crystal & space group & case & theory & remark & result \\
\hline
Mg4IrCu & I422 & pressure: 5 GPa & r2SCAN+SOC & - & calculated VBM–CBM gap 0.00 eV \\
TaZrVN3 & P3 & - & PET-OMat-S (machine-learned potential) & - & enthalpy of formation -1.16 eV per atom \\
InSnCu4 & F-43m & on the lattice of InNbCu4 & DFT-HSE06 & - & density of electronic states g(E) within roughly 0.2 eV on either side of the Fermi level 0.191 states/eV per atom \\
NaInPbO4 & I-4 & - & SevenNet-l3i5+D3(BJ) (machine-learned potential) & - & enthalpy of formation -1.14 eV per atom \\
CaVB4 & P6/mmm & - & RPA@r2SCAN & - & enthalpy of formation -0.45 eV per atom \\
MgLa2 & Cmcm & +0.5% biaxial strain in the (001) plane & DFT-PBEsol & - & mean atomic volume 31.8 Å³ per atom \\
AuNi2In & F222 & - & DFT-PBEsol & - & mean atomic volume 14.2 Å³ per atom \\
CaZn2WO6 & R3 & - & r2SCAN+D3(BJ) & without LO-TO splitting & ω_max(Γ) 831 cm⁻¹ \\
Cs2Li4Br3Cl3 & I222 & - & DFT-r2SCAN & - & maximum zone-centre vibrational frequency of the computational cell 382.1 cm⁻¹; formation energy referenced to the P-4m2 phases of CsLi2Br3 and CsLi2Cl3 4.432 meV per atom \\
TiTa2Ru3 & P4/mmm & - & DFT-PBEsol & - & mean atomic volume 15.0 Å³ per atom \\
SrIn2I4 & C2/m & -2.4% biaxial strain in the (010) plane, other dimensions held & mTASK & - & calculated VBM–CBM gap 3.40 eV \\
CsRbLiInH6 & P3m1 & - & mBEEF & doubtful: the cell isn't fully relaxed & enthalpy of formation -0.20 eV per atom \\